First-principles data

| Compound | Symmetry | Case | Functional | Remark | Result |
|---|---|---|---|---|---|
| gaseous Mo(PhEt) | - | name: (ethylbenzene)molybdenum | binary-encounter-Bethe (BEB) theory on Hartree-Fock orbitals with an ωB97M-V threshold | not checked against measurements; Hartree-Fock's electronic state may differ from DFT's | total electron-impact ionization cross section Q<sub>ion</sub>(50 eV) 27.1 Å²; total electron-impact ionization cross section Q<sub>ion</sub>(70 eV) 27.9 Å²; total electron-impact ionization cross section Q<sub>ion</sub>(100 eV) 26.6 Å²; total electron-impact ionization cross section Q<sub>ion</sub>(200 eV) 20.6 Å²; total electron-impact ionization cross section Q<sub>ion</sub>(500 eV) 11.9 Å²; total electron-impact ionization cross section Q<sub>ion</sub>(1000 eV) 7.16 Å² |
| Cl on O's site in amorphous In-Ga-Zn oxide (In:Ga:Zn = 1:3:2) | - | at an O site originally bonded to Ga at 1.85 Å, In at 2.09 Å, In at 2.09 Å | DD-PBE0 | a learned potential made the glass; not checked against measurements; one site in one model | (-1/+1) CTL below the CBM 0.14 eV |
| Si(110) with a monolayer of H (one on each outermost Si atom) | - | etch step (*Si)SiF3 + HF(g) + NH3(g) → *SiH + NH3(g) + SiF4(g) (HF breaking the last Si-Si back bond, with NH3 as the proton's relay; once the site has reacted with 2 HF), 1.25 nm² cell | RPBE//r2SCAN+rVV10 | not checked against measurements; may include the relief of strain in an etched pit | E(separated products) − E(separated reactants) -3.29 eV; E(adsorbed products) − E(separated reactants) -3.07 eV; total desorption energy of the two gaseous products -0.22 eV |
| adsorbed CHCHCC on Si-terminated CoSi<sub>2</sub>(111) | - | - | r2SCAN+rVV10//rev-vdW-DF2 | the same calculation in rev-vdW-DF2 missed its lab check | formation energy relative to CH<sub>4</sub>(g) and H<sub>2</sub>(g) 6.46 eV |
| thermal ALD of Rh on Rh(211) from Rh(CH2CHCH2)3, then O2 | - | doses: 10 Pa for 2 s then 100 Pa for 10 s, with 5 s purges | a mean-field microkinetic model on r2SCAN+rVV10//rev-vdW-DF2 (worse than guessing on published processes) | this model missed its lab check; every site acts as a step edge in the model; the precursor already loosens a ligand as it lands; the model has no sink for the precursor's carbon, so any that stays limits growth; saturation is unsure, as dense layers rebuild the surface; the slab's lower magnetic state isn't used | T<sub>min</sub> of the ALD window (scan range 50–400 °C) 250 °C |
| β-gallium sesquioxide | - | C<sub>i</sub> center, in the lowest form on its migration path | HSE06 | a rival form or path lies close; not checked against measurements | relaxation volume at charge +4, Fermi level at the top of the valence band 15.0 Å^3; trace of the relaxation volume tensor for q = +4, E<sub>F</sub> at the CBM 44.7 Å^3 |
| elementary step SiC* → C* + Si* on Al<sub>3</sub>Sc(111) (Al/Sc-terminated) | - | - | RPBE//rev-vdW-DF2 | not checked against measurements; an adsorbed atom has sunk below the surface | energy of reaction with all species adsorbed separately -0.71 eV |
| amorphous InGaZnO<sub>4</sub> | - | O atom (bonded to 3 In and 1 Zn at 2.05 to 2.21 Å), defect-free, quenched sample 5 | r2SCAN with semicore states | such values missed their lab check; a learned potential made the glass | NQCC C_Q for ¹⁷O 1.88 MHz |
| TiO<sub>2</sub> anatase | - | (100) film at -2% biaxial strain, space group Imma, the ideal anatase cell's axes | r2SCAN+rVV10 | not checked against measurements | lattice parameter a 3.836 angstrom; b-axis length 3.699 angstrom; unit-cell dimension c 9.337 angstrom; formula unit volume V<sub>fu</sub> 33.13 Å^3 |
| tetragonal tin(II) oxide | - | Bi<sub>Sn</sub> center, with the pure elements as reservoirs | r2SCAN+rVV10 with HSE06 band edges | an unsure finite-size correction; not checked against measurements | E<sub>form</sub> (E<sub>F</sub> at midgap) 1.17 eV; stable charge state q at midgap E<sub>F</sub> 1 e |
| β-LiSn | - | r2SCAN structure | HSE06 + Boltzmann transport with a constant mean free path | the same calculation in r2SCAN missed its lab check | apparent charge-carrier density from the modulus of the mean Hall constant at 295 K 1.22 ×10²² cm⁻³; ratio of Hall mobility to mean free path (in nm) at 295 K 2.55 cm² V⁻¹ s⁻¹ |
| HCOOH adsorbed on α-cristobalite SiO2(101) with 2.4 OSiMe3 and 2.4 OH per nm² | - | coverage 0.61 per nm², intact | r2SCAN+rVV10 | distant slab atoms move, so it may depend on the cell's size; one of several forms of this termination; at best metastable, as a reacted form is lower in r2SCAN+rVV10 | shortest O-H···O hydrogen bond length, from the adsorbate's H to the acceptor 1.67 angstrom; largest Δd(C-O) on adsorption -0.028 angstrom; largest Δd(O-H) on adsorption 0.027 angstrom; largest Δd(C-H) on adsorption 0.000 angstrom |
| bis(N,N'-diisopropylacetamidinato)cobalt adsorbed on hydroxylated α-Al2O3(0001), with 15.3 bridging OH per nm² | - | coverage 0.73 per nm², intact | RPBE-D3//r2SCAN+rVV10 | not checked against measurements | E<sub>slab</sub>+ads − E<sub>slab</sub> − E<sub>ads</sub>,free -1.29 eV |
| Al<sub>5</sub>Mo intermetallic | R-3c | random substitution of aluminum by molybdenum, 6.2 per 100 lattice sites, or 8% of the Al sites, atoms at rest, averaged over directions | PBEsol + Kubo-Greenwood | not checked against measurements; the true value may be far higher, owing to localization | ρ<sub>res</sub> 302 μΩ cm; specific residual resistivity of the defects ρ<sub>0</sub>/c 48 μΩ cm per % of sites |
| ZrAu<sub>3</sub> intermetallic | Pmmn | with the a axis shorter than b | RPBE | not checked against measurements | S<sub>F</sub>, summed over both spins 21.5 Å⁻²; average carrier speed at the Fermi level 5.06 ×10⁵ m/s; electronic density of states at the Fermi energy, N(E<sub>F</sub>) 0.543 states/(eV atom) |
| Ir | Fm-3m | free-standing 0.84 nm diameter [100] nanowire, 15 atoms per repeat, 300 K, current along the wire, by projection on atomic spheres | r²SCAN | the relaxation wasn't fully converged; magnetic here, unlike the bulk, perhaps spuriously; functionals differ widely on its moments; a lower magnetic state may have been missed | fraction of the ballistic conductance carried by undercoordinated atoms 84.0 % |
| Cu3Al | Pmmn | Cu vacancy, the 4e Cu site, with the a axis shorter than b | LAK + defect scattering theory | not checked against measurements | Tr(Δρ<sub>0</sub>)/(3c) (c → 0) 3.34 μΩ cm per at.% |
| Au | Fm-3m | jump of one solute Re atom into a neighboring Au vacancy, 2.92 Å jump with fractional vector 0, 0.5, 0.5 | r2SCAN + a wind-force scattering model | this method missed its lab check; the functionals differ widely; not relaxed in its magnetic state; may depend on the cell's size | wind effective valence times resistivity, K, with the current parallel to the atomic jump (negative sign for a wind force along the electron flow) -299 μΩ cm |
| aluminium nitride | P6<sub>3</sub>mc | periodically ordered alloy containing 1 C_N per 8 N lattice sites, wurtzite structure, neutral Al8N7C cell of symmetry Cm, in tension along [0001], other stresses relaxed | HSE06 on r2SCAN geometries | the cell distorts with no load, and only one orientation of that was followed; on a coarse k-mesh that may miss the band edges | energy gap E<sub>g</sub> at the strain where the r2SCAN stress is largest (top of the filled states to bottom of the empty states, vanishing if the solute adds free electrons or holes) 0.54 eV |
| carborundum | P6<sub>3</sub>mc | interstitial H atom at a (6,2) stacking fault (double Shockley type) on the (0001) plane, 4H polytype, Zhdanov numbers counted towards the Si face, charge +1, relative to its lowest site in the bulk on the polar fault's lower-energy side | r2SCAN (VASP) | not checked against measurements; a relaxation didn't converge; uncertain by about 0.01 eV from the potential step across the fault | site energy (0.3 Å from the fault's middle towards the cation face, beside 1 C, the lower of its 2 distinct values) 0.142 eV; site energy (0.3 Å from the fault's middle towards the cation face, beside 1 C, the higher of its 2 distinct values) 0.188 eV; relative defect energy ΔE at a site neighbouring 1 C, 0.4 Å from the fault mid-plane on the anion-face side 0.124 eV; relative defect energy ΔE at a site neighbouring 1 C, 2.2 Å from the fault mid-plane on the anion-face side 0.078 eV; site energy at 2.8 Å from the fault center toward the cation face, next to 1 C 0.207 eV; relative defect energy ΔE at a site neighbouring 1 C, 3.0 Å from the fault mid-plane on the anion-face side 0.064 eV |
| amorphous mixed oxide of indium, gallium and zinc in the atomic proportions 3:1:2 | - | Ga atom (bonded to 4 O; to 5 O without the defect; 2.33 Å from the defect) at an O vacancy holding one H (charge +1; as H on metal; the missing O was bonded to 2 In, 1 Ga and 1 Zn; nearest metals Zn at 2.0 Å, In at 2.1 Å, Ga at 2.3 Å, In at 2.5 Å and Zn at 3.2 Å) | LAK on r2SCAN geometries | such values missed their lab check; a learned potential made the glass | quadrupole interaction constant C_Q of the ⁷¹Ga nucleus 18.5 MHz |
| gas-phase dissociative electron attachment e⁻ + InMe3(CO) → InMe2(CO) + CH3⁻ | - | - | r2SCAN-D4//ωB97X-D3(BJ) | not checked against measurements | thermochemical threshold at 0 K 2.58 eV |
| B-B bond scission in adsorbed B2 to give 2 B* on Ru(10-15) | - | - | harmonic transition-state theory on rev-vdW-DF2 | this method missed its lab check on barriers | log10 of the forward rate coefficient in s⁻¹ at 200 °C 8.3; log10 of the forward rate coefficient in s⁻¹ at 300 °C 9.2; log10 of the forward rate coefficient in s⁻¹ at 400 °C 9.8; log10 of the site-normalized backward rate constant in s⁻¹ at unit coverages, 300 °C 1.7 |
| neutral Na atom interacting with a neutral W atom in vacuum | - | lowest electronic state found, relative to the separate atoms | scalar-relativistic PBE0 | not checked against measurements; lacks spin-orbit coupling, which matters here | potential energy of interaction with the atoms 1.5 Å apart 13.21 eV; potential energy of interaction with the atoms 1.6 Å apart 9.214 eV; potential energy of interaction with the atoms 1.8 Å apart 4.345 eV; potential energy of interaction with the atoms 2 Å apart 1.822 eV; potential energy of interaction with the atoms 2.2 Å apart 0.427 eV; potential energy of interaction with the atoms 2.4 Å apart -0.339 eV |